Formula  System  Method  Remark  log₁₀ of the reaction probability per gas-surface collision at 300 °C, without blocking by the layer
IrCl(CO)$_3$* → Ir(CO)$_3$* + Cl* on Ir(111) precovered with 5.8 CH$_3$/nm²  1.03 nm² cell  harmonic transition-state theory on rev-vdW-DF2  this method missed its lab check on clean surfaces' barriers; no saddle, as the path falls straight to the products; may be too fast, as any rise to the separated fragments isn't counted  0.0
Mo(C$_6$H$_6$)$_2$* → Mo(C$_6$H$_6$)* + C$_6$H$_6$* on Mo(110) precovered with 4.6 O atoms/nm²  1.75 nm² cell  harmonic transition-state theory on rev-vdW-DF2  this method missed its lab check on clean surfaces' barriers; the path may rise further; any barrier to entering the layer is left out; only an estimate, as no saddle converged; may be too fast, as any rise to the separated fragments isn't counted  0.0
reaction Ru(EtCp)(dmpd)* → Ru(EtCp)* + dmpd* on Ru(10-15) precovered with 1.2 dmpd per nm²  1.69 nm² cell, dmpd: 2,4-dimethylpentadienyl  harmonic transition-state theory on RPBE//rev-vdW-DF2  may be too fast, as any rise to the separated fragments isn't counted  -23.6
N$_2$H$_4$* → 2 NH$_2$* on CO-precovered Rh(111) (9.9 CO/nm²)  1.01 nm² cell  harmonic transition-state theory on RPBE//rev-vdW-DF2  any barrier to entering the layer is left out  -10.6